DFT results

HSE06 run on Ge2C [P42/ncm, No. 138] finished: computed band gap = 1.92 eV